Simulation summary

lanthanum silver oxysulfide (LaAgOS) (P4/nmm, #129); HSE06; theoretical smallest direct gap 2.173 eV
germanium monotelluride (GeTe), ultrathin sheet; vdW-DF-C09; theoretical smallest direct gap 0.919 eV
potassium yttrium tetrafluoride (KYF4) (R-3m, #166); PBE0@PBE; theoretical smallest direct gap 10.24 eV
gold monochloride (AuCl), ultrathin sheet; HSE06; theoretical smallest direct gap 3.449 eV